Calculated properties

| Crystal | Space group | System | Functional | Remark | Result |
|---|---|---|---|---|---|
| CdMgO₂ | Cm | interstitial Mg (Mgᵢ) | HSE06 | further charges may be stable | trap level Et − Ev (2+/+) 2.17 eV; trap depth Ec − Et (2+/+) 0.25 eV; trap level Et − Ev (+/0) 2.36 eV; donor ionization energy (+/0) 0.06 eV |
| BaP₁₀ | Cmc2₁ | C at the P position (CP), Wyckoff position 4a (0, 0.45, 0.94) | r2SCAN with HSE06 band edges | - | trap level Et − Ev (+/0) 0.19 eV; donor ionization energy (+/0) 1.76 eV; acceptor ionization energy (0/-) 0.69 eV; trap depth Ec − Et (0/-) 1.26 eV |
| hawleyite (CdS) | - | Co at the Cd position (CoCd) | r2SCAN with HSE06 band edges | - | trap level Et − Ev (+/0) 0.24 eV; donor ionization energy (+/0) 1.86 eV |
| I₂O₆Pd | Pbca | Cl at the O position (ClO), 8c site (0.12, 0.68, 0.61) | HSE06 | - | trap level Et − Ev (+/0) 1.63 eV; donor ionization energy (+/0) 1.22 eV; acceptor ionization energy (0/-) 1.81 eV; trap depth Ec − Et (0/-) 1.04 eV |